First-principles data

Cu2Si7O15 (space group P21) | r²SCAN | ρ_calc: 3.10 g/cm^3 | cohesive energy: 6.13 eV/atom
Cs₂Cu₆S₅ (space group I4/mmm) | r²SCAN | ρ_calc: 5.18 g/cm^3 | signed distance to the hull of all other phases (positive above): 16 meV/atom | cohesive energy: 3.64 eV/atom | density of states at the Fermi level: 0.51 per eV per atom
CdF₂ (cadmium fluoride) (space group P4₂/mnm) | r2SCAN+rVV10 | ρ_calc: 5.53 g/cm^3 | signed distance to the hull of all other phases (positive above): 68 meV/atom | cohesive energy: 3.50 eV/atom [lab value: CdF2 (Fm-3m): density 6.33 g/cm³ (298 K), cohesive energy 229.8 kcal/mol]
Al₄AsP₃ (space group P6₃mc) | r2SCAN+rVV10 | ρ_calc: 2.73 g/cm^3 | signed distance to the hull of all other phases (positive above): 8 meV/atom | cohesive energy: 4.28 eV/atom
B₃O₆RbSr (space group C222₁) | r²SCAN | ρ_calc: 2.77 g/cm^3 | signed distance to the hull of all other phases (positive above): 81 meV/atom | cohesive energy: 6.14 eV/atom
Ba₂Hf₄LaO₁₂Tl (space group Pm) | r²SCAN | ρ_calc: 8.88 g/cm^3 | signed distance to the hull of all other phases (positive above): 42 meV/atom | cohesive energy: 6.94 eV/atom
Rb2GeBr4 (space group Pnma) | r²SCAN | ρ_calc: 3.64 g/cm^3 | cohesive energy: 2.94 eV/atom
SiW₃ (space group P4/nmm) | r²SCAN | ρ_calc: 16.11 g/cm^3 | signed distance to the hull of all other phases (positive above): -2 meV/atom | cohesive energy: 7.27 eV/atom | density of states at the Fermi level: 0.21 per eV per atom [lab value: SiW3 (Pm-3n): density 16.2 g/cm³ (X-ray)]